First-principles data

r²SCAN gives the (110) Y3AlO6 surface (#36) an adsorption energy of intact H2 (r²SCAN) of -0.13 eV.
r²SCAN+rVV10 gives MoSeCl (P-1) a density of 5.57 g/cm^3, an energy above the convex hull of competing phases of 32 meV atom⁻¹ and an atomisation energy per atom of 4.28 eV/atom.
r²SCAN gives the (10-10) Mg3ZnO4 surface (#186) a γ_surf of 1.32 J/m2.
r²SCAN predicts that the (02-21) BaPbHf2O6 surface (#146) has a γ_surf of 1.26 J/m2.